PBEsol run on copper (space group Fm3̄m, No. 225), Cu interstitial at the 60° 1/2⟨110⟩ dislocation, dislocation with b = 1/2⟨110⟩ lying along ⟨110⟩ in the (111) slip plane, defect–image distance 7.6 Å along the line finished: core-centre distance of the minimum-energy site = 1.2 Å, percentage excess in Voronoi volume at its preferred site in the pristine core = 2.0 %
r2SCAN run on wurtzite gallium nitride, osmium at the gallium position, charge state +1 (remark: such values missed their lab check, which had only other elements) finished: initial-state Ga 2p BE shift vs. the perfect crystal (avg. of 3 atoms, 3.1 Å from defect center) = 0.46 eV, initial-state Ga 2p BE shift vs. the perfect crystal (avg. of 6 atoms, 3.2 Å from defect center) = 0.47 eV, initial-state Ga 2p core-level binding energy shift relative to the pristine crystal for an atom 3.3 Å from the defect center = 0.41 eV
r2SCAN+rVV10 run on clean (010) surface of the β polymorph of Ga₂O₃, band of the symmetric C-H stretch of CH3 bonded to Si (3 modes per cell) at the reacting site after the step SiMe3(NMe2) → SiMe3* + NMe2*, A_cell = 1.4 nm² (remark: such values missed their lab check in r2SCAN+rVV10; the product may have lower forms) finished: minimum harmonic wavenumber among the band's modes = 2964 cm⁻¹, position of the band's highest-lying mode in the harmonic approximation = 3017 cm⁻¹
r2SCAN on HSE06 geometries run on h-boron nitride, defect pair of a boron-on-nitrogen antisite and a boron-on-nitrogen antisite, at the measured lattice, charge -1, spin 1/2, about Cs symmetry, nucleus: N with 3 B at 1.46 to 1.51 Å, 2.74 Å from the atom with the most spin, mean of 2 alike finished: ¹⁴N NQCC = -0.22 MHz, ∫(ρ↑ − ρ↓) dV over the atom's Voronoi cell = 0.010 electrons